{"compound": "MoZnN2", "space_group": "P63mc, #186", "system": "neutral nitrogen vacancy (VN)", "method": "r2SCAN", "total magnetic moment change ΔM upon vacancy formation [Bohr magnetons]": 1}
{"compound": "TaAgO3", "space_group": "R-3c, #167", "system": "neutral silver vacancy (VAg)", "method": "r2SCAN", "total magnetic moment change ΔM upon vacancy formation [Bohr magnetons]": 0.00}
{"compound": "Ta2Al2FeMn3N8", "space_group": "Pc, #7", "system": "neutral tantalum vacancy (VTa)", "method": "r2SCAN", "total magnetic moment change ΔM upon vacancy formation [Bohr magnetons]": -5}
{"compound": "MgCa3Te4O16", "space_group": "P2, #3", "system": "neutral oxygen vacancy (VO)", "method": "r2SCAN", "total magnetic moment change ΔM upon vacancy formation [Bohr magnetons]": 0.00}